Simulation summary

Crystal & Case & Method & Remark & Result \\
\hline
Si in place of one Pt atom 2.3 Å below the Pt(111) surface & - & RPBE on rescaled rev-vdW-DF2 geometries & the same calculation in rev-vdW-DF2 missed its lab check on pure metals & substitution energy (Si taken from solid Si, Pt returned to solid Pt) -1.53 eV; segregation energy (from the like site 4.6 Å deep, negative if this site is favored) -0.19 eV \\
silver replacing one host atom in the outermost plane of the molybdenum (110) surface & - & rev-vdW-DF2 & this method missed its lab check on pure metals & substitution energy (Ag taken from solid Ag, Mo returned to solid Mo) 0.18 eV; segregation energy (from the like site 4.4 Å deep, negative if this site is favored) -1.67 eV \\
W in place of one Ti atom 2.8 Å below the Si/Ti-terminated C54-TiSi2(131) surface & axes a < b < c & BEEF-vdW on rescaled rev-vdW-DF2 geometries & the same calculation in rev-vdW-DF2 missed its lab check on pure metals & substitution energy (W taken from solid W, Ti returned to solid Ti) 0.59 eV; segregation energy (from the like site 4.6 Å deep, negative if this site is favored) 0.05 eV \\
B replacing one Ni atom at a depth of 4.4 Å in Ni-terminated δ-Ni$_{2}$Si(100) & cell edges b₀ < a₀ < c₀ & rev-vdW-DF2 & this method missed its lab check on pure metals; the clean slab may be magnetic & substitution energy (B taken from gaseous BH3 minus 3/2 H2, Ni returned to ferromagnetic solid Ni) 1.54 eV \\
Si substituting for one Cu atom at a depth of 5.4 Å in Cu(100) & - & RPBE on rescaled rev-vdW-DF2 geometries & the same calculation in rev-vdW-DF2 missed its lab check on pure metals & substitution energy (Si taken from solid Si, Cu returned to solid Cu) -0.24 eV \\
Sc-terminated ScSi(010) with one Si atom 0.4 Å below the surface replaced by Zn & axes c < a < b & RPBE on rescaled rev-vdW-DF2 geometries & the same calculation in rev-vdW-DF2 missed its lab check on pure metals & substitution energy (Zn taken from solid Zn, Si returned to solid Si) 0.72 eV \\
Hf in place of one Al atom in the top plane of the Al/Ir-terminated IrAl(110) surface & - & RPBE on rescaled rev-vdW-DF2 geometries & the same calculation in rev-vdW-DF2 missed its lab check on pure metals & substitution energy (Hf taken from solid Hf, Al returned to solid Al) -0.41 eV; segregation energy (from the like site 4.4 Å deep, negative if this site is favored) -0.70 eV \\
one C solute atom at a substitutional site 4.0 Å under the FM Ni(111) surface & optimized geometry has C off its nominal site & RPBE on rescaled rev-vdW-DF2 geometries & the same calculation in rev-vdW-DF2 missed its lab check on pure metals & substitution energy (C taken from gaseous CH4 minus 2 H2, Ni returned to ferromagnetic solid Ni) 3.41 eV \\